formula & space group & case & method & remark & result \\
\hline
InGaZnO₄ & P2/m, No. 10 & N-N pair (N_O–N_O), Ga and Zn ordered in rows, charge +2, spin 1, on the O site with 2 Ga and 2 Zn at a mean 1.99 Å and the O site with 3 In and 1 Zn at a mean 2.12 Å, about C1 symmetry, nucleus: N with 1 N at 1.29 Å, 1 Ga at 2.00 Å and 2 Zn at 2.08 to 2.19 Å, part of the defect, 1.29 Å from the atom with the most spin & r²SCAN on HSE06 geometries & the ground state is unsure; in a test radical the isotropic part was over 25% off the all-electron value & isotropic ¹⁴N hfcc 22.2 MHz; ¹⁴N dipolar HFCC A_dip (A∥ = A_iso + 2A_dip) -9.16 MHz \\
amorphous ternary oxide containing indium and zinc in a mole ratio of 1 to 1 & - & O atom (bonded to 3 In and 1 Zn at 2.05 to 2.40 Å), defect-free quenched configuration #5 & HSE06 on r²SCAN geometries & such values missed their lab check; a learned potential made the glass & ¹⁷O NMR quadrupolar coupling parameter C_Q 4.08 MHz \\
ordered Hf₀.₅Zr₀.₅O₂ & Pc, No. 7 & Y-Y pair (Y_Hf–Y_Zr), polar orthorhombic phase, Hf and Zr in alternate (001) planes, charge -1, spin 1/2, about C1 symmetry, nucleus: O with 1 Hf at 2.06 Å, 1 Zr at 2.11 Å and 2 Y at 2.20 to 2.98 Å, 2.66 Å from the atom with the most spin & DD-PBE0 on HSE06 geometries & this charge is never the stable one & isotropic part of the ¹⁷O hyperfine tensor -9.21 MHz; ¹⁷O anisotropic HFCC A_aniso (A∥ = A_iso + 2A_aniso) -10.1 MHz; oxygen-17 quadrupole coupling constant (QCC) 1.44 MHz; N↑ − N↓ in the atom's Voronoi cell 0.059 electrons \\
amorphous ternary oxide containing gallium and zinc in a mole ratio of 2 to 1 & - & O atom (bonded to 4 Zn at 1.89 to 2.07 Å), defect-free quenched configuration #7 & r²SCAN & such values missed their lab check; a learned potential made the glass & ¹⁷O NMR quadrupolar coupling parameter C_Q -3.57 MHz; η (EFG) 0.64 \\
the reaction SiH3CH3* → SiH2CH3* + H* on Si-terminated tetragonal MoSi2(112) precovered with 12.1 O per nm² & - & 1.24 nm² cell & rev-vdW-DF2 & this method missed its lab check on clean surfaces' barriers; the layer has a lower arrangement that the search missed; the surface itself rearranges; may include a further rebuilding of the surface; it binds differently on the clean surface & ΔE_TS relative to the clean surface (gas-phase reference for both) 0.73 eV \\
H-covered Si(111) at 10.4 H atoms/nm², starting from the clean (2×2) reconstruction with adatoms and rest atoms & - & 1.53 nm² supercell & r²SCAN+rVV10 & a rebuilt layer, which a real surface needn't reach & initial-state mean Bader charge of the surface silicon atoms that go on to bond 1 added H -0.02 e \\
beta-Si₃N₄ & - & Mg-Ti pair (Mg_Si–Ti_Si), charge -1, spin 1/2, about C1 symmetry, nucleus: Si with 4 N at 1.72 to 1.74 Å, 1.74 Å from the atom with the most spin, the lower in isotropic coupling's size of 2 such & HSE & the isotropic part lacks core polarization & smallest-magnitude principal value of the ²⁹Si hyperfine tensor 27.6 MHz; ²⁹Si A-tensor principal component of second-largest magnitude 27.9 MHz; ²⁹Si A-tensor eigenvalue of greatest magnitude 29.0 MHz \\
corundum (Al₂O₃) & - & Co at an interstitial site (Coᵢ), charge +2, spin 3/2, about Ci symmetry, nucleus: Al with 6 O at 1.83 to 2.01 Å, 3.69 Å from the atom with the most spin, mean of 2 alike & PBEsol on HSE06 geometries & - & N↑ − N↓ in the atom's Voronoi cell 0.003 electrons \\
a-SiO₂ (4.1 OH/nm²) & - & O atom (in C12H28HfO4; bonded to C and Hf; O-C 1.41 Å, O-Hf 1.93 Å; one of 2 alike) of reacted Hf(OiPr)4 (split into C9H21HfO3 (on O) and C3H7O (on Si)), adsorbed at an areal density of 0.34/nm² & PBEsol ΔSCF on r²SCAN+rVV10 geometries & its lab check passed, but had no case like this; one small patch, and a learned potential made the glass; the surface is metastable, as it has a lower form; other products may be lower & binding energy E_b of the oxygen 1s level with respect to the vacuum level of the surface without adsorbates (calibrated to one measured line) 536.37 eV; XPS chemical shift of O 1s from the substrate component -1.80 eV \\
a single Fe adatom at a close-packed step of Cu(100) & - & - & transition-state theory on PBEsol with r²SCAN+rVV10's prefactor & the same calculation in r2SCAN+rVV10 missed its lab check on barriers & single-path rate of terrace migration by hopping at 25 °C 8.3 s⁻¹; single-path rate of terrace migration by hopping at 100 °C 1800 s⁻¹; single-path rate of terrace migration by hopping at 250 °C 870000 s⁻¹; single-path rate of terrace migration by hopping at 400 °C 2.6e+07 s⁻¹ \\
extra O atom at an interstitial site near the amorphous Al₂O₃/amorphous In₃GaZn₂O₈ interface & - & 0.3 Å into amorphous Al₂O₃ from interface 1, bonded to 3 Al at charge 0 and to 3 Al + 1 In at charge -2 & r²SCAN & one site in one model; a metastable level in HSE06; the defect moves or rebonds away from this site; its depth differs with its charge; the same calculation in HSE06 missed its lab check & (0/-1) charge transition level above the VBM of amorphous In₃GaZn₂O₈ 1.18 eV; (-1/-2) charge transition level above the VBM of amorphous In₃GaZn₂O₈ 0.72 eV \\
RuTi & Pm3̄m, No. 221 & Os on the Ru site (Os_Ru), chemical potentials bounded by the elemental phases or spontaneous vacancy formation, competing compounds not considered & RPBE on r²SCAN geometries & not checked against measurements & Os impurity formation energy in the Ru-rich limit, referenced to bulk Os 0.10 eV; Os impurity formation energy in the Ti-rich limit, referenced to bulk Os -1.38 eV \\
bare Co(0001) & - & surface Co atom (bonded to 9 Co, and to O of the adsorbate; 0.2 Å above the adsorbate-free surface's top heavy atom; one of 2 alike) beside intact adsorbed O3, coverage 1.19 per nm² & r²SCAN+rVV10 & at best metastable, as a reacted form is lower & shortest Co–Co bond length 2.45 Å; d_max(Co–Co) 2.59 Å; Co(surface)-O(adsorbate) bond distance 1.82 Å \\
wurtzite AlN & - & Hf on the Al site (Hf_Al), charge 0, spin 1/2, about Cs symmetry, nucleus: Al with 4 N at 1.90 to 1.92 Å, 2.98 Å from the atom with the most spin, mean of 2 alike & r²SCAN on HSE06 geometries & - & ²⁷Al C_Q -1.77 MHz; N↑ − N↓ in the atom's Voronoi cell 0.119 electrons \\
m-HfO₂ & - & Ba-F pair (Ba_Hf–F_O), O site with 3 Hf ligands, mean bond length 2.08 Å, net spin moment 1 μB when the charge is 0 and 0 μB when it is -1 & r²SCAN & one charge is never the lowest (negative U); such values missed their lab check & effective mode energy in charge state 0, one-dimensional 0/-1 configuration coordinate 17 meV; E_rel (q = -1, from the q = 0 geometry) 1.44 eV; S (q = -1, from the q = 0 geometry) 59; effective mode energy in charge state -1, one-dimensional 0/-1 configuration coordinate 21 meV; 0 K emission peak width (FWHM) for capture of a CBM electron by the 0 charge state 0.52 eV \\
reaction Ti(CH3)Cl3(g) + 7/2 SiH3CH3(g) → TiSi2(s) + 3/2 SiCl2(g) + 3 H2(g) + 9/2 CH4(g) & - & - & r²SCAN+rVV10//rev-vdW-DF2 & this method missed its lab check, putting depositions too far uphill & electronic energy change of the reaction, ΔE 0.34 eV; reaction free energy ΔG(T = 200 °C, p_i = 1 bar for each gas) -1.82 eV; reaction free energy ΔG(T = 300 °C, p_i = 1 bar for each gas) -2.28 eV; reaction free energy ΔG(T = 400 °C, p_i = 1 bar for each gas) -2.74 eV \\
Al & Fm3̄m, No. 225 & S–vacancy complex, S coordinated by 9 Al & r²SCAN & - & S LVM energy (lowest of 3 modes, fixed host) 16 meV; S vibrational energy ħω (middle of three modes, frozen host lattice) 16 meV; energy of the highest of the three local vibrational modes of S in a frozen host lattice 23 meV \\
non-crystalline HfOF₂ & - & ligand transfer F* + BCl3 → Cl* + BFCl2, which hands Cl to a top Hf atom (originally bonded to 6 F), 1.39 nm² supercell & transition-state theory on RPBE//r²SCAN+rVV10 & r2SCAN+rVV10 missed its lab check on barriers; a lower path may exist; one site of one small amorphous model; the barrier may be largely the molecule's release from another site & log10 of the rate per vacant site in s⁻¹ for barrier crossing from the gas phase, 1 Torr and 150 °C -7.2; log10 of the rate per vacant site in s⁻¹ for barrier crossing from the gas phase, 1 Torr and 250 °C -5.6; log10 of the rate per vacant site in s⁻¹ for barrier crossing from the gas phase, 1 Torr and 350 °C -4.5 \\
HfSiO4 & I41/amd & N on O's site next to Ti on Hf's site, in its lowest form at each charge & HSE & not checked against measurements & (−/0) CTL above the VBM 2.23 eV; dε(0/-1)/dP, referenced to the VBM 14 meV/GPa; pressure coefficient of E_C − ε(0/-1) 11 meV/GPa \\
amorphous 10:1:1 indium-gallium-zinc oxide & - & O atom (bonded to 3 In; 2.80 Å from the defect) at an O vacancy holding one H (charge -1; as H on metal; the missing O was bonded to 4 In; nearest metals In at 2.0 Å, In at 2.4 Å, Zn at 2.6 Å, In at 2.8 Å and In at 2.8 Å) & r²SCAN & such values missed their lab check; a learned potential made the glass; it may ionize in a larger cell; metals trap two of the electrons, and in HSE06 such forms are almost never as stable as charge +1; includes a lasting rearrangement of the glass & ¹⁷O NMR quadrupolar coupling parameter C_Q 3.72 MHz; η (EFG) 0.35 \\
the reaction HfSi(s) + SiH4(g) → HfSi2(s) + 2 H2(g) & - & - & RPBE//rev-vdW-DF2 & not checked against measurements & electronic energy change of the reaction, ΔE -0.02 eV; reaction free energy ΔG(T = 200 °C, p_i = 1 bar for each gas) -0.55 eV; reaction free energy ΔG(T = 300 °C, p_i = 1 bar for each gas) -0.64 eV; reaction free energy ΔG(T = 400 °C, p_i = 1 bar for each gas) -0.74 eV \\
the aqueous cleavage of the Si-O bond of SiF3-OSn(OH)3 (a cluster model of a silicate of Sn) by HF2⁻ & - & 3 further explicit waters, etchant at 1 mol/L, associative path & PBE0-D3(BJ)/SMD//B3LYP-D4 & this method missed its lab check; includes the metal's uptake of water; the metal may hold too few waters; forms with a further bridge, which can be much lower, were left out & relative free energy ΔG of the adduct INT3 at 25 °C with the separated reactants as reference -49.2 kJ mol⁻¹; G_rel of the 4th intermediate (adduct, 25 °C, separated reactants as reference) -50.5 kJ mol⁻¹; free energy of TS5 (Si-O bond breaking) at 25 °C with respect to the separated reactants -25.3 kJ mol⁻¹; Gibbs free energy of the product complex relative to the separated reactants at 25 °C -67.2 kJ mol⁻¹ \\
amorphous Ga-Zn oxide (Ga:Zn = 1:5) & - & O atom (bonded to 4 Zn at 1.87 to 2.02 Å) (the higher in coupling of 2 such), defect-free, quenched sample 6 & r²SCAN & such values missed their lab check; a learned potential made the glass & ¹⁷O NMR quadrupolar coupling parameter C_Q 2.47 MHz; η (EFG) 0.38 \\
an extra Br atom in amorphous Ta36Si14N50 & - & in one cell, at the most stable site, with nearby atoms Ta 2.60, Ta 2.65, Ta 2.75, N 2.82, Ta 2.91, N 2.92, N 2.93, N 2.99 Å away, without zero-point energy & PBEsol on rescaled r²SCAN geometries & not checked against measurements; a most stable site has a host atom moved to another place, and a lower one may have been missed; a learned potential made the glass & ΔE_sol per atom from Br₂(g) at the lowest-energy site -1.15 eV \\